crystal	symmetry	theory	ratio of bulk to shear moduli (K/G)	longitudinal elastic wave velocity (vl) [km s⁻¹]	speed of sound (transverse waves) [km s⁻¹]	mean sound velocity vm [km s⁻¹]	θ_Debye [K]	glass limit of κ_lat [W/(m·K)]
KCaF3	Pnma	DFT-r2SCAN	2.18	5.58	2.98	3.32	388	0.99